Simulation summary

formula, symmetry, system, observed, functional, remark, result
GeTiO3, R-3, "2D sheet, 2 monolayers", -, DFT-LDA, -, EA 4.21 eV
HfTa2ZrSi4 (hafnium tantalum zirconium silicide), Pmm2, -, -, WC, -, electronic DOS in a window of about ±0.4 eV centered on the Fermi energy 0.501 states/eV per atom
Nb2CAs MAX phase, -, "substitutional oxygen impurity at the carbon site (OC), substitution level 1/8", -, DFT (PBEsol), -, unit-cell parameter a 3.301 Å; c lattice constant 11.90 Å; ⟨d⟩ from the doped site to its 6 NNs 2.250 Å; ΔV/V (per-atom volumes) 0.071 %
orthorhombic perovskite strontium zirconate (100), Pnma, 8.7 Å slab, -, DFT (PBEsol), -, γ_surf 1.26 J m-2
ZrTiN2 (zirconium titanium nitride), P4/mmm, "neutral titanium vacancy (VTi), 32-site supercell", -, DFT-LDA, -, electronic DOS in a window of about ±0.4 eV centered on the Fermi energy 0.395 states/eV per atom
tin antimonide (SnSb), P4/mmm, "(100)-oriented surface, 9.3 Å slab", "bulk SnSb (phase not stated): band gap = 0 eV (a metal, no gap)", DFT-LDA, -, calculated electronic band gap 0.00 eV
Al2NP, R3m, "neutral P vacancy, 28-atom cell", -, DFT-LDA, -, net spin magnetization integrated over the cell 0.926 Bohr magnetons; maximum local spin moment 0.113 Bohr magnetons
YTeF, R-3m, -, -, LAK, -, calculated maximum gap around the Fermi energy 0.715 eV; calculated occupied-unoccupied gap 0.715 eV
Cs3K3ZnSe4 (cesium potassium zinc selenide), P6_3mc, -, -, PET-OMat-S (machine-learned potential), -, Debye temperature from elastic wave velocities 136.4 K
3R-niobium disulfide, R3m, -, NbS2 (phase not stated): formation enthalpy = -356 kJ/mol (298.15 K), r2SCAN+rVV10, -, ΔH_f -1.28 eV atom⁻¹
WTeSe, Pm, "2D sheet, 2 monolayers", -, r2SCAN+rVV10, doubtful, work function Φ 4.69 eV
SrPtIn2 intermetallic, Cmcm, "(001)-oriented surface, 12.0 Å slab", -, DFT (PBE), -, work function Φ 3.83 eV
titanium monosilicide (TiSi), Cmmm, "(010)-oriented surface, 4.1 Å slab", -, DFT (PBEsol), -, γ_surf 1.25 J m-2
wurtzite indium antimonide (11-20), -, 4.5 Å slab, -, MACE-MPA-0 (machine-learned potential), -, γ_surf 0.32 J m-2
HfZr2Ti3N6 (hafnium zirconium titanium nitride), P3m1, -, -, DFT (PBEsol), -, electronic DOS in a window of about ±0.4 eV centered on the Fermi energy 0.364 states/eV per atom
hafnium oxide (HfO2), P4_2/nmc, "(100)-oriented surface, 3.6 Å slab", bulk HfO2 (phase not stated): smallest direct gap = 5.9 eV, vdW-DF-cx, -, calculated minimum vertical band gap 3.938 eV